SevenNet-l3i5 (machine-learned potential) predicts that K4Na2AsBi in P-6m2 has a shear modulus (Hill average) of 6.48 GPa, a Young's modulus (Hill average) of 16.72 GPa, an elastic constant C11 of 24.39 GPa, an elastic constant C12 of 13.33 GPa, an elastic constant C13 of 6.88 GPa and an elastic constant C33 of 19.14 GPa.
EAM (force field) gives TiAg2 in P6/mmm a shear modulus (Hill average) of 31.45 GPa, a Young's modulus (Hill average) of 86.54 GPa, an energy relative to the P4/nmm structure of 57.79 meV/atom, a Poisson's ratio (Hill average) of 0.376, a longitudinal speed of sound in a polycrystal of 4.388 km/s and a transverse speed of sound in a polycrystal of 1.957 km/s.
PET-OMat-S (machine-learned potential) gives Al3W2Mo in P2/m a shear modulus (Hill average) of 67.72 GPa, a Young's modulus (Hill average) of 178.4 GPa, a Poisson's ratio (Hill average) of 0.317, a longitudinal speed of sound in a polycrystal of 5.152 km/s, a transverse speed of sound in a polycrystal of 2.665 km/s and an elastic Debye temperature of 353.9 K.
DFT (PBEsol) gives SrIn2P2 in R-3m a shear modulus (Hill average) of 35.20 GPa, a Young's modulus (Hill average) of 87.33 GPa, an elastic constant C11 of 110.9 GPa, an elastic constant C12 of 25.90 GPa and an elastic constant C13 of 31.98 GPa.
PET-OMat-S (machine-learned potential) gives YScIn2N4 in P4/mmm a shear modulus (Hill average) of 102.5 GPa, a Young's modulus (Hill average) of 252.5 GPa, an elastic constant C11 of 283.0 GPa, an elastic constant C12 of 93.09 GPa, an elastic constant C13 of 100.4 GPa and an elastic constant C33 of 258.8 GPa.
MACE-MPA-0 (machine-learned potential) predicts that ordered SrSn0.25Si0.5Ge0.25O3 in P1 has a shear modulus (Hill average) of 30.16 GPa, a Young's modulus (Hill average) of 76.66 GPa, a highest zone-centre vibration of the computed cell of 947.8 cm⁻¹, a Poisson's ratio (Hill average) of 0.271, a longitudinal speed of sound in a polycrystal of 4.789 km/s and a transverse speed of sound in a polycrystal of 2.684 km/s.
SevenNet-0 (machine-learned potential) gives MgYScAl in F-43m a shear modulus (Hill average) of 22.33 GPa, a Young's modulus (Hill average) of 59.78 GPa, an elastic constant C11 of 77.96 GPa, an elastic constant C12 of 53.67 GPa, an elastic constant C44 of 33.55 GPa and a Poisson's ratio (Hill average) of 0.339.
PET-OMat-S (machine-learned potential) predicts that ZrRuZn in P-62m has a shear modulus (Hill average) of 44.90 GPa, a Young's modulus (Hill average) of 122.2 GPa, an elastic constant C11 of 212.2 GPa, an elastic constant C12 of 142.0 GPa, an elastic constant C13 of 107.6 GPa and an elastic constant C33 of 187.3 GPa.
MACE-MPA-0 (machine-learned potential) predicts that Na2CdSnSe2S2 in C2 has a shear modulus (Hill average) of 8.12 GPa, a Young's modulus (Hill average) of 22.13 GPa, a highest zone-centre vibration of the computed cell of 304.2 cm⁻¹, an energy of mixing from Na2CdSnS4 and Na2CdSnSe4 in the I-4 structure of 0.596 meV/atom, a Poisson's ratio (Hill average) of 0.363 and a longitudinal speed of sound in a polycrystal of 3.281 km/s.
PET-OMat-S (machine-learned potential) gives CaSc2Ru in P4/mmm a shear modulus (Hill average) of 26.38 GPa, a Young's modulus (Hill average) of 68.09 GPa, an elastic constant C11 of 136.5 GPa, an elastic constant C12 of 18.81 GPa, an elastic constant C13 of 33.26 GPa and an elastic constant C33 of 65.30 GPa.
SevenNet-0 (machine-learned potential) predicts that Li3AsSe4 in P-43m has a shear modulus (Hill average) of 8.83 GPa, a Young's modulus (Hill average) of 23.46 GPa, an elastic constant C11 of 31.50 GPa, an elastic constant C12 of 18.33 GPa, an elastic constant C44 of 10.75 GPa and a Poisson's ratio (Hill average) of 0.328.
PET-OMAD-S (machine-learned potential) predicts that Sc2SbTe in P4/mmm has a shear modulus (Hill average) of 38.91 GPa, a Young's modulus (Hill average) of 98.56 GPa, an elastic constant C11 of 116.6 GPa, an elastic constant C12 of 76.33 GPa, an elastic constant C13 of 16.21 GPa and an elastic constant C33 of 182.2 GPa.